{"compound": "amorphous 2:1:2 indium-gallium-zinc oxide", "system": "O atom (bonded to 2 In and 2 Zn at 1.93 to 2.22 Å), defect-free quenched configuration #3", "method": "LAK on r²SCAN geometries", "remark": "such values missed their lab check; a learned potential made the glass", "¹⁷O C_Q [MHz]": -1.32}
{"compound": "amorphous 4:2:3 indium-gallium-zinc oxide", "system": "O atom (bonded to 1 In and 2 Ga; 3.79 Å from the defect) at an O vacancy holding one H (charge -1; as H on metal; the missing O was bonded to 2 In and 1 Zn; nearest metals In at 1.7 Å, In at 2.1 Å, Zn at 2.1 Å, In at 3.4 Å and In at 3.5 Å)", "method": "LAK on r²SCAN geometries", "remark": "such values missed their lab check; a learned potential made the glass; metals trap two of the electrons, and in HSE06 such forms are almost never as stable as charge +1", "¹⁷O C_Q [MHz]": 3.61}
{"compound": "low-density amorphous InGaZnO4 (5.24 g/cm³)", "system": "O atom (bonded to 1 In, 1 Ga and 1 Zn at 1.85 to 2.16 Å), defect-free quenched configuration #7", "method": "HSE06 on r²SCAN geometries", "remark": "such values missed their lab check; a learned potential made the glass", "¹⁷O C_Q [MHz]": 5.29}
{"compound": "amorphous 5:1:6 indium-gallium-zinc oxide", "system": "O atom (bonded to 2 In and 2 Zn; 2.76 Å from the defect) at an O vacancy holding two H (charge +2; as one H on metal and a hydroxyl; the missing O was bonded to 1 In, 1 Ga and 1 Zn; nearest metals Zn at 1.7 Å, Ga at 2.0 Å, In at 2.8 Å, Zn at 3.3 Å and Zn at 3.3 Å)", "method": "HSE06 on r²SCAN geometries", "remark": "such values missed their lab check; a learned potential made the glass", "¹⁷O C_Q [MHz]": 2.15}
{"compound": "amorphous In-Ga-O with In:Ga = 1:1", "system": "O atom (bonded to 2 In and 1 Ga; to 1 In and 2 Ga without the defect; 2.96 Å from the defect) at interstitial H (charge +1; as a hydroxyl; nearest metals Ga at 2.3 Å, Ga at 2.3 Å, Ga at 2.5 Å, Ga at 2.9 Å and In at 3.2 Å)", "method": "DFT-r2SCAN", "remark": "such values missed their lab check; a learned potential made the glass", "¹⁷O C_Q [MHz]": 3.48, "EFG tensor asymmetry": 0.59}
{"compound": "amorphous In-Zn-O with In:Zn = 5:1", "system": "O atom (bonded to 4 In; 2.96 Å from the defect) at an O vacancy holding one H (charge +1; as H on metal; the missing O was bonded to 3 In; nearest metals In at 2.1 Å, In at 2.3 Å, In at 2.5 Å, In at 3.1 Å and In at 3.2 Å)", "method": "DFT-r2SCAN", "remark": "such values missed their lab check; a learned potential made the glass", "¹⁷O C_Q [MHz]": -2.48, "EFG tensor asymmetry": 0.44}
{"compound": "amorphous 1:3:6 indium-gallium-zinc oxide", "system": "O atom (bonded to 2 In and 2 Zn; 3.77 Å from the defect) at an O vacancy holding one H (charge -1; as H on metal; the missing O was bonded to 2 Ga and 2 Zn; nearest metals Ga at 1.3 Å, Zn at 1.8 Å, Zn at 2.0 Å, Zn at 3.1 Å and Ga at 3.6 Å)", "method": "DFT-r2SCAN", "remark": "such values missed their lab check; a learned potential made the glass; metals trap two of the electrons, and in HSE06 such forms are almost never as stable as charge +1; includes a lasting rearrangement of the glass", "¹⁷O C_Q [MHz]": 3.20, "EFG tensor asymmetry": 0.14}
{"compound": "amorphous 3:2:1 indium-gallium-zinc oxide", "system": "O atom (bonded to 3 In and 1 Ga; 3.09 Å from the defect) at an O vacancy (charge 0; the missing O was bonded to 2 In and 2 Ga; nearest metals In at 1.9 Å, Ga at 2.2 Å, In at 2.3 Å, Ga at 2.4 Å and In at 2.9 Å)", "method": "LAK on r²SCAN geometries", "remark": "such values missed their lab check; a learned potential made the glass", "¹⁷O C_Q [MHz]": 2.04}
{"compound": "amorphous In-Ga-Zn oxide (In:Ga:Zn = 1:1:2)", "system": "O atom (bonded to 1 Ga and 3 Zn at 1.85 to 2.24 Å), defect-free, quenched sample 6", "method": "HSE06 on r²SCAN geometries", "remark": "such values missed their lab check; a learned potential made the glass", "¹⁷O C_Q [MHz]": -2.91}
{"compound": "amorphous 1:4:1 indium-gallium-zinc oxide", "system": "O atom (bonded to 3 Ga; 3.08 Å from the defect) at interstitial H (charge -1; as a hydroxyl; nearest metals Ga at 2.4 Å, Ga at 2.5 Å, Ga at 2.9 Å, In at 3.1 Å and Ga at 3.3 Å)", "method": "LAK on r²SCAN geometries", "remark": "such values missed their lab check; a learned potential made the glass; metals trap two of the electrons, and in HSE06 such forms are almost never as stable as charge +1", "¹⁷O C_Q [MHz]": -3.80}
{"compound": "amorphous In-Zn oxide (In:Zn = 1:3)", "system": "O atom (bonded to 2 In and 2 Zn; 2.94 Å from the defect) at an O vacancy holding one H (charge -1; as H on metal; the missing O was bonded to 1 In and 3 Zn; nearest metals Zn at 1.9 Å, Zn at 2.0 Å, Zn at 2.1 Å, In at 2.1 Å and Zn at 3.0 Å)", "method": "LAK on r²SCAN geometries", "remark": "such values missed their lab check; a learned potential made the glass; it may ionize in a larger cell; metals trap two of the electrons, and in HSE06 such forms are almost never as stable as charge +1", "¹⁷O C_Q [MHz]": -3.31}
{"compound": "amorphous 1:1:4 indium-gallium-zinc oxide", "system": "O atom (bonded to 2 In and 2 Zn; 2.99 Å from the defect) at an O vacancy (charge +2; the missing O was bonded to 1 In, 1 Ga and 2 Zn; nearest metals Ga at 2.0 Å, Zn at 2.1 Å, Zn at 2.6 Å, In at 2.7 Å and Zn at 3.2 Å)", "method": "HSE06 on r²SCAN geometries", "remark": "such values missed their lab check; a learned potential made the glass; includes a lasting rearrangement of the glass", "¹⁷O C_Q [MHz]": 4.12}
{"compound": "amorphous In-Ga-Zn oxide (In:Ga:Zn = 2:1:1)", "system": "O atom (bonded to 2 In, 1 Ga and 1 Zn; to 2 In and 1 Ga without the defect; 3.91 Å from the defect) at an O vacancy (charge +2; the missing O was bonded to 3 In and 1 Zn; nearest metals In at 2.2 Å, In at 2.6 Å, Zn at 2.7 Å, In at 2.7 Å and In at 3.3 Å)", "method": "LAK on r²SCAN geometries", "remark": "such values missed their lab check; a learned potential made the glass; includes a lasting rearrangement of the glass", "¹⁷O C_Q [MHz]": 4.21}
{"compound": "amorphous In-Ga-Zn oxide (In:Ga:Zn = 3:1:2)", "system": "O atom (bonded to 3 In and 1 Zn; 2.74 Å from the defect) at an O vacancy (charge 0; the missing O was bonded to 3 In; nearest metals In at 1.3 Å, In at 1.9 Å, In at 2.6 Å, In at 3.6 Å and Zn at 3.8 Å)", "method": "HSE06 on r²SCAN geometries", "remark": "such values missed their lab check; a learned potential made the glass", "¹⁷O C_Q [MHz]": -1.49}
{"compound": "amorphous 5:1:3 indium-gallium-zinc oxide", "system": "O atom (bonded to 1 In and 3 Zn at 1.98 to 2.16 Å), defect-free quenched configuration #1", "method": "r²SCAN with semicore states", "remark": "such values missed their lab check; a learned potential made the glass; the sign means little, as η is near 1", "¹⁷O C_Q [MHz]": 1.78}
{"compound": "amorphous Ga-Zn-O with Ga:Zn = 1:2", "system": "O atom (bonded to 1 Ga and 2 Zn at 1.85 to 1.98 Å), defect-free quenched configuration #2", "method": "DFT-r2SCAN", "remark": "such values missed their lab check; a learned potential made the glass", "¹⁷O C_Q [MHz]": 4.84, "EFG tensor asymmetry": 0.33}